Computed values

According to RPBE on r2SCAN geometries, Ca migration by the vacancy mechanism in RuSi in Pm-3m (on Ru's site, paired with a vacancy of Ru) (remark: not checked against measurements; may not be converged with the cell's size) has a vacancy–solute binding energy, positive for attraction of 0.38 eV. According to optB86b-vdW on r2SCAN geometries, Mn migration by the vacancy mechanism in Nb4N3 in I4/mmm (on Nb's site, paired with a vacancy of Nb) (remark: not checked against measurements) has a vacancy–solute binding energy, positive for attraction of 0.06 eV.